Computed values

tungstic oxide (WO3) (Pm-3m); AK13; calculated widest gap near the Fermi level: 1.122 eV; calculated gap between filled and empty levels: 1.122 eV [measured: WO3 (P21/c): band gap 2.76 eV]
Hf2PtGa2 (C2/m); DFT (PBEsol); density of states within about 0.4 eV of the Fermi level: 0.597 states/eV per atom
Y4NiPd3As4 (Pm); DFT (PBEsol); formation energy: -1.2 eV/atom
NiAuSn3 (P2_1/c), (110) facet, 9.2 Å film; DFT (r2SCAN); calculated band gap: 0.0 eV
AuCu2Ag (P4/mmm); DFT (PBEsol); volume: 14 Å³/atom
TlAsS2 (P-1); HSE12; calculated band gap: 1.8 eV [measured: TlAsS2 (lorandite, P21/c): band gap 1.8 eV]
Zr3Ti2N5 (C2/m), zirconium-site hafnium (site 1 of 2), 1 in 15; DFT (r2SCAN); density of states within about 0.4 eV of the Fermi level: 0.372 states/eV per atom
RhNi2Te6 (P-31m); SevenNet-0 (machine-learned potential); formation energy: -0.3 eV/atom